With PBEsol on r2SCAN geometries, we obtain for the point defect Co_Cu in copper (space group Fm3̄m, no. 225) (remark: not checked against measurements) a solution energy of Co relative to bulk Co of 0.70 eV.
Calculations on the point defect Mo_Ru in ruthenium aluminide (space group Pm3̄m, no. 221) (rich limits from the elemental reference phases or the onset of spontaneous vacancy formation, neglecting secondary compound phases) with DFT-r2SCAN (remark: not checked against measurements) yield a solution energy of Mo under Ru-rich conditions, relative to bulk Mo of 1.20 eV and a solution energy of Mo under Al-rich conditions, relative to bulk Mo of -0.22 eV.
With RPBE on r2SCAN geometries, we obtain for Ta on Mo's site in Mo2N (space group I41/amd) (remark: not checked against measurements; the host's order may not be its lowest; the perfect host can distort, which makes this less sure; the ideal crystal is unstable in this method) a solution energy of Ta relative to bulk Ta and bulk Mo of -1.04 eV.
With r2SCAN+rVV10 on r2SCAN geometries, we obtain for one additional Mg atom in a densified amorphous SiO₂ network (in charge state +1, EF = (E_VBM + E_CBM)/2, averaged over the most favourable site per cell) (remark: not checked against measurements; the glass is a bond-switching model; charge or spin leaves the guest in some cells) a solution energy relative to bulk Mg of 0.37 eV and a solution energy relative to a free Mg atom of -1.45 eV.
Calculations on cadmium interstitial in methylated silica glass (SiCOH) with two methyls per three silicon atoms (charge state 0, averaged over the lowest-energy site in each cell) with DD-PBE0 on r2SCAN geometries (remark: not checked against measurements; the glass is a bond-switching model) yield a solution energy relative to a free Cd atom of 0.18 eV.
Calculations on He bound to the Si vacancy in nickel monosilicide (space group Pnma, no. 62) (He coordinated by 6 Ni and 4 Si, vacancy formation energy included, He referenced to He gas and removed Si to elemental Si) with PBEsol on rescaled r2SCAN geometries (remark: not checked against measurements) yield a heat of solution without zero-point correction of 3.55 eV and a heat of solution with the ZPE correction calculated in r2SCAN of 3.62 eV.
Calculations on the point defect In_Al in copper dialuminide (space group I4/mcm, no. 140) with RPBE on r2SCAN geometries (remark: not checked against measurements) yield a solution energy of In relative to bulk In and bulk Al of 0.68 eV.
Calculations on one CO molecule in porous OSG (SiCOH) with CH3/Si = 2/3 (Si₂₇C₁₈O₄₅H₅₄ cell) (lowest-energy interstitial site of one cell, centre 2.65 Å from the nearest pristine host atom, shortest contact with the host O···H 2.78 Å) with r2SCAN+rVV10 (remark: not checked against measurements; the glass is a bond-switching model) yield an E_sol (vs. free gas, < 0 if bound) of -0.22 eV and a zero-point energy (ZPE) contribution to the energy of solution of 0.02 eV.
Calculations on one Ar atom in a-HfSiO₄ (lowest-energy interstitial site of one cell, centre 3.32 Å from the nearest pristine host atom, shortest contact with the host Ar···O 3.37 Å) with PBE0-D3(BJ) on r2SCAN+rVV10 geometries (remark: not checked against measurements; a learned potential made the glass) yield an E_sol (vs. free gas, < 0 if bound) of -0.28 eV.
With r2SCAN+rVV10 on rescaled r2SCAN geometries, we obtain for O trapped at a vacancy of Rh in RhSi (space group Pnma) (O next to 3 Si, including the vacancy's formation, O taken from H2O with release of H2, removed Rh referred to the pure element) (remark: not checked against measurements) a heat of solution without zero-point correction of 2.70 eV and a heat of solution with the ZPE correction calculated in r2SCAN of 2.49 eV.
With DFT-r2SCAN, we obtain for interstitial C in Pd (space group Fm-3m) (most stable site, C next to 6 Pd, C taken from CH4 with release of H2) (remark: this method missed its lab check on heats of solution; run without spin, though r2SCAN would give the crystal moments) a heat of solution without zero-point correction of 1.73 eV and a solution energy E_sol including zero-point energy of 1.16 eV.
Calculations on the point defect Oᵢ in rhodium aluminide (space group Pm3̄m, no. 221) (lowest-energy site, O coordinated by 2 Al, O from H₂O with H₂ released) with r2SCAN+rVV10 on rescaled r2SCAN geometries (remark: not checked against measurements) yield a heat of solution without zero-point correction of 2.76 eV and a heat of solution with the ZPE correction calculated in r2SCAN of 2.54 eV.
With PBEsol on rescaled r2SCAN geometries, we obtain for O bound to the Si vacancy in trimolybdenum silicide (space group Pm3̄n, no. 223) (O next to 4 Mo, one Mo atom moved from its own site to a site of Si, including the vacancy's formation, O taken from H2O with release of H2, removed Si referred to the pure element) (remark: not checked against measurements) a heat of solution without zero-point correction of 4.87 eV and a heat of solution with the ZPE correction calculated in r2SCAN of 4.66 eV.
Calculations on an extra Ga atom in phosphosilicate glass with one P to eight Si (charge 0, mean over cells' lowest sites) with DD-PBE0 on r2SCAN geometries (remark: not checked against measurements; the glass is a bond-switching model) yield a solution energy relative to a free Ga atom of -0.20 eV.
Calculations on one N2 molecule in densified SiO₂ glass (lowest-energy interstitial site of one cell, centre 2.89 Å from the nearest pristine host atom, shortest contact with the host N···O 2.78 Å) with r2SCAN on r2SCAN+rVV10 geometries (remark: not checked against measurements; the glass is a bond-switching model) yield an E_sol (vs. free gas, < 0 if bound) of 0.12 eV.
With DFT-r2SCAN, we obtain for the point defect Sn_Ta in ditantalum nitride (space group P3̄1m, no. 162) (remark: not checked against measurements) a solution energy of Sn relative to bulk Sn and bulk Ta of 3.68 eV.